DFT results

r2SCAN+rVV10 predicts that Pd(111)/GeS(100) (remark: this method failed a lab check: work of separation) has a work of separation of 1.78 J/m².